Mg on Ta's site at the 1/2⟨111⟩ 71° mixed dislocation in Ta (Im-3m) (Burgers vector 1/2⟨111⟩, line along ⟨111⟩, glide plane (110), one defect per 8.5 Å of line) was studied in GGA-PBEsol, where its nearest-neighbor distance of Mg at the dislocation core equals 2.88 angstrom, its net charge of Mg at the dislocation core from Löwdin population analysis equals 1.17 e, its distance from the dislocation core center to the most stable site equals 2.4 angstrom and its excess Voronoi volume of the lowest-energy site, evaluated in the undecorated dislocation core equals 9.8 %.